Bi2Nb (C2/m, No. 12) | DFT (r2SCAN) | bulk elastic modulus 83 GPa
InZrPt2 (Fm-3m, No. 225) | DFT (PBE) | bulk elastic modulus 160 GPa
dichromium pentoxide (Pmmn, No. 59) | r2SCAN+rVV10 | bulk elastic modulus 59 GPa
WNiSi (Pnma) | DFT (r2SCAN) | bulk elastic modulus 266 GPa
Os2Na3O7 (I4/mmm, No. 139) | DFT (r2SCAN) | bulk elastic modulus 138 GPa
CdBiTlTe3 (R3m, No. 160) | r2SCAN+rVV10 | bulk elastic modulus 36 GPa
NaBeBO3 (P21/c) | r2SCAN+rVV10 | bulk elastic modulus 70 GPa
VMgN2 (R-3m, No. 166) | DFT (r2SCAN) | bulk elastic modulus 230 GPa
CrVSi4 (P4/mmm, No. 123) | DFT (r2SCAN) | bulk elastic modulus 200 GPa
TaRhSi (Pnma) | DFT (PBE) | bulk elastic modulus 237 GPa
GaNbTiC (R-3m, No. 166) | DFT (r2SCAN) | bulk elastic modulus 167 GPa
Cu2Hf3P4 (P-3m1, No. 164) | DFT (r2SCAN) | bulk elastic modulus 143 GPa
V2TiB2 (Cmmm, No. 65) | DFT (r2SCAN) | bulk elastic modulus 239 GPa
Pt2Gd (P6_3/mmc, No. 194) | DFT (r2SCAN) | bulk elastic modulus 171 GPa
W3RbTe3 (P6_3/m, No. 176), treated as non-magnetic | r2SCAN+rVV10 | bulk elastic modulus 35 GPa
Tl2Ag2TeS (P21/m) | r2SCAN+rVV10 | bulk elastic modulus 35 GPa